[DFT (PBEsol)] SnGaRu2Sc4 (R-3m, rhombohedral), neutral V(Sn), supercell size: 32 atoms: density of states within about 0.4 eV of the Fermi level = 0.557 states/eV per atom
[sX-LDA] Ga4Mg7 (P-6m2, hexagonal), Pb(Ga) (11-fold site), 1-in-12 replacement: density of states within about 0.4 eV of the Fermi level = 0.301 states/eV per atom
[DFT-LDA] NiRuScSi2 (I-4m2, tetragonal), neutral V(Ru), supercell size: 25 atoms: density of states within about 0.4 eV of the Fermi level = 0.499 states/eV per atom
[BEEF-vdW] Ni2SrGe (P63/mmc, hexagonal): density of states within about 0.4 eV of the Fermi level = 0.619 states/eV per atom
[vdW-DF2] SnZrHf (Pnma, orthorhombic), neutral V(Sn), supercell size: 24 atoms: density of states within about 0.4 eV of the Fermi level = 0.968 states/eV per atom
[HSE06 hybrid DFT] Al7Ga2W2 (C2/m, monoclinic): density of states within about 0.4 eV of the Fermi level = 0.261 states/eV per atom
[DFT-LDA] Ga2Ni4ZrLa (P-6m2, hexagonal), Fe(Ni) (10-fold site), 25% Fe substitution: density of states within about 0.4 eV of the Fermi level = 0.957 states/eV per atom, spin polarisation near the Fermi level = -26.81 %, net spin moment of the cell = 1.76 μB, largest spin moment on one atom = 1.758 μB
[r2SCAN+SOC] Zn2Au2La (I4/mmm, tetragonal), In(Zn), 1-in-10 replacement: density of states within about 0.4 eV of the Fermi level = 0.528 states/eV per atom
[BEEF-vdW] TaZrC2 (P3m1, trigonal): density of states within about 0.4 eV of the Fermi level = 0.270 states/eV per atom
[SG4] Ta4W3Mo4 (C2/m), neutral W vacancy (next to 4 Mo, 2 Ta and 2 W), 44-atom cell: density of states within about 0.4 eV of the Fermi level = 0.648 states/eV per atom
[BEEF-vdW] AuRh3Y4 (P4/mmm, tetragonal), Hf(Y) (13-fold site), 1-in-16 replacement: density of states within about 0.4 eV of the Fermi level = 0.580 states/eV per atom
[DFT (PBEsol)] MAX-phase GaMo2C, Si(Ga), 1-in-8 replacement: density of states within about 0.4 eV of the Fermi level = 0.569 states/eV per atom
[HSE06 hybrid DFT] MoW2TaAs6 (Cm, monoclinic), neutral Ta(As) (next to 1 As, 1 Mo, 2 Ta and 1 W), supercell size: 30 atoms: density of states within about 0.4 eV of the Fermi level = 0.288 states/eV per atom
[r2SCAN+rVV10] Fe2La2GeSi (P4mm, tetragonal), neutral Ge(Si), supercell size: 24 atoms: density of states within about 0.4 eV of the Fermi level = 0.821 states/eV per atom
[DFT (PBEsol)] Ga2Ni3La2 (P21/m, monoclinic), Al(Ga), 1-in-8 replacement: density of states within about 0.4 eV of the Fermi level = 0.672 states/eV per atom
[TM] AuSrSi (P-6m2, hexagonal), Ga(Si), 1-in-8 replacement: density of states within about 0.4 eV of the Fermi level = 0.561 states/eV per atom